Simulation summary

Crystal & Space group & System & Theory & Computed E$_g$ [eV] \\
\hline
HfAu & Pmma & - & r²SCAN+SOC & 0.00 \\
Ni2Ga2Sn & P-3m1 & -4.5% biaxial strain in the (0001) plane & r2SCAN & 0.00 \\
ordered Ga$_{0.75}$Al$_{0.25}$Sb & Pmm2 & - & SCAN0 & 1.57 \\
ordered Hf$_{1.5}$Zr$_{0.5}$Sn & P$\bar{4}$m2 & -1.5% biaxial strain in the (001) plane & WC & 0.00 \\
CaTiF$_6$ & R$\bar{3}$ & - & HSE06 & 7.13 \\
ScAl7N8 & P3m1 & - & TASK & 4.03 \\
ordered Hf$_{0.75}$Ti$_{0.25}$C & Pm$\bar{3}$m & - & LDA (VWN) & 0.00 \\
Y$_2$In$_2$AlN$_5$ & R$\bar{3}$m & - & HSE06 & 2.48 \\
Pt$_2$CoNi & C2/m & - & r2SCAN & 0.00 \\
ordered AlP$_{0.75}$As$_{0.25}$ & Amm2 & on the lattice of Ga4P3As & HSE06 & 2.02 \\
Mo$_2$WH$_3$ & Cmcm & - & HSE06 & 0.00 \\
BaAs$_2$Te$_4$ & R$\bar{3}$m & - & HSE06 & 0.60 \\